First-principles data

At the HSE level, a S substitutional on Se in alpha-germanium(II) selenide [Pnma, orthorhombic] shows a nearest-neighbour S–Ge distance, charge state 0 of 2.40 Å and a S dopant offset from the lattice site at q = 0 of 0.09 Å.